Calculated properties

PBEsol run on AgBr4CuRb in P42/mmc, +1% (100) biaxial strain finished: density of states within about 0.4 eV of the Fermi energy = 0.199 states/eV per atom, energy relative to the unstrained structure = 0.604 meV per atom, ⟨σ∥⟩ (tension positive) = 0.252 GPa
r2SCAN run on HfNb2O9Pb3 in Cmmm finished: density of states within about 0.4 eV of the Fermi energy = 0.305 states/eV per atom